Task: estimate the DFT (r2SCAN) result for CaIn$_2$Se$_4$ (space group R$\bar{3}$m, #166) (temperature: 300, doping: 20).
Answer: complexity factor with 10²⁰ electrons per cm³ at 300 K 0.7, ratio of the best axis's peak power factor with electrons at 300 K to the worst axis's at that doping 1.4, complexity factor with 10²⁰ holes per cm³ at 300 K 0.6 and ratio of the best axis's peak power factor with holes at 300 K to the worst axis's at that doping 245.8